Computed values

With LAK on r2SCAN geometries, we obtain for an In atom (bonded to 6 O; 3.47 Å from the defect) at an O vacancy holding one H (charge +1; as H on metal; the missing O was bonded to 1 In, 1 Ga and 1 Zn; nearest metals Ga at 1.6 Å, Zn at 2.1 Å, In at 2.5 Å, Zn at 3.0 Å and In at 3.6 Å) in low-density a-InGaZnO4 (ρ = 5.24 g/cm³) (remark: such values missed their lab check, which had only other elements; a learned potential made the glass) a ¹¹⁵In nuclear quadrupole coupling constant (C_Q) of 191 MHz.